formula  space group  case  theory  remark  result  observed
In2ZnSSe3  P1, triclinic  Sb_{Se} defect (site 2 of 3), 1 in 15  LDA  doubtful: it includes the strain energy of another functional's geometry  ΔE_sub 1.84 eV  -
CSi3  Cmme, orthorhombic  -  PET-MAD-S 1.6 (machine-learned potential)  -  cell volume per atom 16.5 A^3/atom  -
NiAs-type MgSe  -  -  HSE  -  E_form -1.39 eV/atom  MgSe (phase not stated): formation enthalpy = -65.2 kcal/mol (298 K)
GeSe  R-3m, rhombohedral  nanosheet, 3 layers  rVV10  -  hole eff. mass (directional harmonic avg.) 0.376 m₀  -
Pt2Ni8Ga  C2/m  -  MACE-MPA-0 (machine-learned potential)  -  frequency of the lowest Γ-point optical mode (negative values denote imaginary frequencies) 95.36 cm⁻¹  -
Nb4Ta2C3N3  P-3m1, trigonal  neutral V_{Nb} defect (site 1 of 2), 48-atom cell  GGA-PBEsol  -  D(E) averaged from about 0.4 eV below to about 0.4 eV above EF 0.315 states/eV per atom  -
CdMgSeTe (010)  Cc, monoclinic  8.8 Å film  r2SCAN+D3(BJ)-ATM  -  ionization potential (IP) 6.06 eV  -
ordered Ge6.5Si0.5C  P1, triclinic  As_{Ge} defect (site 2 of 13), 1 in 26  r²SCAN  -  ΔE_sub 0.14 eV  -
Mo2NbTaC3  R3m, rhombohedral  neutral V_{C} defect (next to 3 Mo and 3 Nb), 28-atom cell  r²SCAN  -  D(E) averaged from about 0.4 eV below to about 0.4 eV above EF 0.411 states/eV per atom  -
Au2Bi3  P63/mmc  (0001) surface, 6.7 Å film  rMGGAC  doubtful  D(E) averaged from about 0.2 eV below to about 0.2 eV above EF 0.798 states/eV per atom  -
Rb2SnBr5Cl  I4mm  -  HSE  -  electron band mass 0.42 m₀  -
MnGeCl4  C2/m  -  r2SCAN+rVV10  -  magnetic moment 0.83 Bohr magnetons per atom  -
ZnPt3Ti2  C2/m, monoclinic  -  MACE-MPA-0 (machine-learned potential)  -  frequency of the lowest Γ-point optical mode (negative values denote imaginary frequencies) 53.52 cm⁻¹  -
Pb2Sn2TiTa11  C2, monoclinic  -  SevenNet-0 (machine-learned potential)  -  bulk modulus B0 174 GPa  -
FeRuSrGe2  I-4m2, tetragonal  -  PBEsol+DMFT  -  largest long-lived d-shell local moment in the paramagnetic state 1.774 Bohr magnetons; maximum equal-time d-shell moment 2.300 Bohr magnetons; quasi-particle mass in units of the bare band mass 3.458  -
Al2ScY3N6  C2/m, monoclinic  -  HSE  -  shear modulus (VRH average) 106.4 GPa; VRH-averaged elastic modulus E 263.9 GPa; enthalpy of mixing ΔH_mix from the C2/m end members Sc2AlN3 and Y2AlN3 40.32 meV per atom; Poisson's ratio (Voigt–Reuss–Hill average) 0.240; longitudinal wave velocity of the polycrystalline aggregate 7.823 km s⁻¹; aggregate shear-wave velocity VS 4.576 km s⁻¹  -
Cu6NiCo (11-20)  P3m1, trigonal  6.2 Å film  EAM (force field)  -  surface energy σ 1.81 J/m2  -
ordered Pt5In2.5Ga0.5  P2/m, monoclinic  -  GAM  -  D(E) averaged from about 0.4 eV below to about 0.4 eV above EF 0.356 states/eV per atom; enthalpy of mixing ΔH_mix from the Pbam end members Pt5Ga3 and Pt5In3 0.721 meV per atom  -
Nb5Ta4  I4/mmm, tetragonal  -  OFR2  -  D(E) averaged from about 0.2 eV below to about 0.2 eV above EF 1.446 states/eV per atom  -
Zn3CuAu2Sc3  P31m, trigonal  neutral Sc_{Au} defect, 27-atom cell, from the pure elements  BEEF-vdW  doubtful: it includes the strain energy of another functional's geometry  formation enthalpy 2.67 eV  -
Al3NP2  P3m1, trigonal  neutral V_{P} defect (site 1 of 4), 48-atom cell  r²SCAN  doubtful: a reported test of magnetic order or of stability may not show what is said of it  largest host-atom relaxation distance 1.471 Å  -
Ca3Mg2Al  -  (110) film, about 11 Å thick, with La for the outermost Ca  HSE  -  workfunction 3.09 eV  -
Sn4AuPd2  R-3m, rhombohedral  neutral Sn_{Au} defect, 28-atom cell, from the pure elements  r2SCAN+rVV10  doubtful: it includes the strain energy of another functional's geometry  formation enthalpy 0.51 eV  -
Al5ZnCo4  P4/mmm, tetragonal  -  GGA-PBEsol  without LO-TO splitting  ω_max(Γ) 408 cm⁻¹  -